DFT results

* low-density amorphous structure of InGaZnO4 at 5.24 grams per cubic centimetre, metal atom (of those within 4 Å) whose 1s level changes most at interstitial H (charge +1): LAK on r2SCAN geometries (remark: such values missed their lab check; a learned potential made the glass; some sites include a lasting rearrangement of the glass) ⁶⁷Zn nuclear quadrupole coupling constant C_Q (mean absolute value, 14 sites with Zn in that position) 33.0 MHz, ⁶⁷Zn NMR quadrupolar coupling magnitude abs(C_Q), lowest of 14 Zn sites 13.3 MHz, maximum magnitude of the ⁶⁷Zn quadrupolar coupling constant C_Q over 14 sites where that atom is Zn 51.8 MHz, site-to-site variation in the absolute ⁶⁷Zn quadrupole coupling constant C_Q (1σ, 14 zinc sites) 12.0 MHz, size of the quadrupole coupling C_Q of ⁶⁷Zn (mean over the 4 sites where it's bonded to 3 O) 49.3 MHz, size of the quadrupole coupling C_Q of ⁶⁷Zn (mean over the 10 sites where it's bonded to 4 O) 26.4 MHz